Simulation summary

Calculations on BaAu2F8 (I-4) with r2SCAN meta-GGA yield a band center of the strongest IR absorption of 576 cm^-1, an integrated molar absorption coefficient of the strongest IR band of 483 km/mol, an IR intensity summed over all modes of 1776 km/mol and a largest ωLO among the polar modes of 640 cm^-1.
With r²SCAN+U and HSE06, we obtain for huntite-type gadolinium ferroborate a band center of the strongest IR absorption of 1216 cm^-1, an integrated molar absorption coefficient of the strongest IR band of 8307 km/mol, an IR intensity summed over all modes of 22320 km/mol and a largest ωLO among the polar modes of 1426 cm^-1.